First-principles data

crystal	method	remark	result	observed
Ga2AsP(100) (P-4m2) [zincblende (110)] deposited on ZnGeP2(110) (I-42d)	r²SCAN+rVV10 with HSE06 band edges	not checked against measurements	band offset VBM(film) − VBM(substrate) 0.23 eV; band offset CBM(film) − CBM(substrate) 0.12 eV	-
TiPtSn(110) (F-43m) deposited on ZnGa2O4(110) (Fd-3m)	r²SCAN+rVV10 with HSE06 band edges	-	band offset VBM(film) − VBM(substrate) 3.23 eV; band offset CBM(film) − CBM(substrate) 0.01 eV	-
BiOBr(001) (P4/nmm) deposited on MgF2(110) (P4_2/mnm)	r²SCAN+rVV10 with HSE06 band edges	-	band offset VBM(film) − VBM(substrate) 3.33 eV	-
MoS2(0001) (R3m) deposited on SiO2(101) (P4_12_12)	r²SCAN+rVV10 with HSE06 band edges	-	band offset VBM(film) − VBM(substrate) 3.72 eV; band offset CBM(film) − CBM(substrate) -2.42 eV	-
TiO2(112) (I4_1/amd) deposited on CaO(100) (Fm-3m)	r²SCAN+rVV10 with HSE06 band edges	-	band offset VBM(film) − VBM(substrate) -2.63 eV; band offset CBM(film) − CBM(substrate) -4.35 eV	-
Pnma LaInO3(001) on Pnma LaYO3(100)	r²SCAN+rVV10 with HSE06 band edges	-	band offset VBM(film) − VBM(substrate) 0.07 eV; band offset CBM(film) − CBM(substrate) -1.93 eV	-
I-42d AgInS2(110) on I-42d MgGeAs2(110)	r²SCAN+rVV10 with dielectric-dependent hybrid r²SCAN band edges	not checked against measurements	band offset VBM(film) − VBM(substrate) -0.72 eV; band offset CBM(film) − CBM(substrate) -0.65 eV	-
LiAlGe(110) (F-43m) deposited on ThOSe(001) (P4/nmm)	r²SCAN+rVV10 with HSE06 band edges	-	band offset VBM(film) − VBM(substrate) 1.49 eV; band offset CBM(film) − CBM(substrate) 0.51 eV	-
C2/m As2Te3(001) on Pnma Ca2Si(001)	r²SCAN+rVV10 with HSE06 band edges	-	band offset VBM(film) − VBM(substrate) -0.25 eV; band offset CBM(film) − CBM(substrate) -0.26 eV	-
ZnSiAs2(101) (I-42d) deposited on ZnGeAs2(101) (I-42d), coincidence cell 2	r²SCAN+rVV10 with dielectric-dependent hybrid r²SCAN band edges	not checked against measurements	band offset VBM(film) − VBM(substrate) -0.27 eV; band offset CBM(film) − CBM(substrate) 0.52 eV	-
Immm Na2PtO2(011) on P-4m2 InGaAs2(100) [zincblende (110)]	r²SCAN+rVV10 with HSE06 band edges	-	band offset VBM(film) − VBM(substrate) 0.14 eV; band offset CBM(film) − CBM(substrate) 2.77 eV	-
Si3Ge(112) (P-4m2) [diamond structure (110)] deposited on VFeSb(110) (F-43m)	r²SCAN+rVV10 with HSE06 band edges	-	band offset VBM(film) − VBM(substrate) -0.12 eV; band offset CBM(film) − CBM(substrate) -0.74 eV	-
PbTiO3(210) (P4mm) deposited on Ba3TiS5(001) (I4/mcm)	r²SCAN+rVV10 with HSE06 band edges	-	band offset VBM(film) − VBM(substrate) -1.20 eV; band offset CBM(film) − CBM(substrate) -0.55 eV	-
CaCN2(11-20) (R-3m) deposited on La2O2S(01-11) (P-3m1)	r²SCAN+rVV10 with HSE06 band edges	-	band offset VBM(film) − VBM(substrate) -0.06 eV; band offset CBM(film) − CBM(substrate) 0.71 eV	-
InGaSb2(112) (P-4m2) [zincblende (110)] deposited on ZnSnSb2(110) (I-42d), coincidence cell 2	DFT-HSE06	not checked against measurements	band offset VBM(film) − VBM(substrate) 0.03 eV; band offset CBM(film) − CBM(substrate) -0.22 eV	-
BaSe3(100) (P-42_1m) deposited on CdS(0001)A (P6_3mc)	r²SCAN+rVV10 with HSE06 band edges	-	band offset VBM(film) − VBM(substrate) 0.17 eV; band offset CBM(film) − CBM(substrate) -0.17 eV	-
SrO(100) (Fm-3m) deposited on PbTi3O7(100) (P2_1/m)	r²SCAN+rVV10 with HSE06 band edges	-	band offset VBM(film) − VBM(substrate) -0.19 eV; band offset CBM(film) − CBM(substrate) 1.30 eV	-
TlI(111) (Cmcm) deposited on NaHoS2(0001) (R-3m)	r²SCAN+rVV10 with HSE06 band edges	4f levels left out	band offset VBM(film) − VBM(substrate) 0.39 eV	-
I-42d AgAlTe2(101) on I-42d AgInSe2(101), fit 2	r²SCAN+rVV10	not checked against measurements	band offset VBM(film) − VBM(substrate) 0.36 eV; band offset CBM(film) − CBM(substrate) 1.59 eV	-
InGaP2(112) (P-4m2) [zincblende (110)] deposited on ZnSnP2(110) (I-42d), coincidence cell 3	DFT-HSE06	not checked against measurements	band offset VBM(film) − VBM(substrate) -0.04 eV; band offset CBM(film) − CBM(substrate) 0.04 eV	-
BaO2(001) (I4/mmm) deposited on SnSb2Te4(0001) (R-3m)	r²SCAN+rVV10 with HSE06 band edges	-	band offset VBM(film) − VBM(substrate) -1.00 eV; band offset CBM(film) − CBM(substrate) 2.64 eV	-
P-4m2 AlGaAs2(112) [zincblende (110)] on I-42d ZnGeAs2(110), fit 2	DFT-HSE06	not checked against measurements	band offset VBM(film) − VBM(substrate) -0.33 eV; band offset CBM(film) − CBM(substrate) 0.39 eV	-
BAs(111)B (F-43m) deposited on InN(10-10) (P6_3mc)	r²SCAN+rVV10 with HSE06 band edges	-	band offset VBM(film) − VBM(substrate) 1.33 eV; band offset CBM(film) − CBM(substrate) 2.40 eV	-
CdS(110) (F-43m) deposited on CdSnAs2(110) (I-42d)	DFT-HSE06	not checked against measurements	band offset VBM(film) − VBM(substrate) -1.38 eV; band offset CBM(film) − CBM(substrate) 0.54 eV	-
La2Si2O7(011) (P2_1/c) deposited on Ba4Sb2O(001) (I4/mmm)	r²SCAN+rVV10 with HSE06 band edges	-	band offset VBM(film) − VBM(substrate) -4.61 eV; band offset CBM(film) − CBM(substrate) 1.39 eV	-
P-3m1 BaMg2As2(0001) on F-43m GaAs(110)	r²SCAN+rVV10 with HSE06 band edges	-	band offset VBM(film) − VBM(substrate) -0.50 eV; band offset CBM(film) − CBM(substrate) -0.24 eV	-
GaAs(110) (F-43m) deposited on Ge(110) (Fd-3m)	DFT-HSE06	-	band offset VBM(film) − VBM(substrate) -0.58 eV	the interface of GaAs with Ge: valence band offset 0.51 eV (Ge's edge is the higher, (001) face)
ZrGeO4(001) (I4_1/a) deposited on SiO2(001) (I-42d)	r²SCAN+rVV10 with HSE06 band edges	-	band offset VBM(film) − VBM(substrate) 0.70 eV; band offset CBM(film) − CBM(substrate) -1.31 eV	-
RbLuO2(10-14) (R-3m) deposited on GeTe(11-20) (R3m)	r²SCAN+rVV10 with HSE06 band edges	-	band offset VBM(film) − VBM(substrate) -2.26 eV; band offset CBM(film) − CBM(substrate) 2.20 eV	-
GaP(110) (F-43m) deposited on CuAlS2(110) (I-42d)	r²SCAN+rVV10	not checked against measurements	band offset VBM(film) − VBM(substrate) 0.12 eV; band offset CBM(film) − CBM(substrate) -0.35 eV	-
Ba3In2O6(001) (I4/mmm) deposited on HfO2(111) (Fm-3m)	r²SCAN+rVV10 with HSE06 band edges	-	band offset VBM(film) − VBM(substrate) -0.14 eV; band offset CBM(film) − CBM(substrate) -3.45 eV	-
I-42d AgGaSe2(103) on I-42d AgGaS2(103)	r²SCAN+rVV10 with dielectric-dependent hybrid r²SCAN band edges	not checked against measurements	band offset VBM(film) − VBM(substrate) 0.54 eV; band offset CBM(film) − CBM(substrate) -0.50 eV	-